[PBEsol] Co on the Sc sublattice at the Σ5 (210)[001] symmetric tilt GB of Cu3Au-type Al3Sc, area per solute atom of 1.12 nm² (remark: not checked against measurements; the solute relaxes over 1 Å off that site): energy of the solute at its most stable segregation site minus that on a substitutional site in bulk Al3Sc = -1.03 eV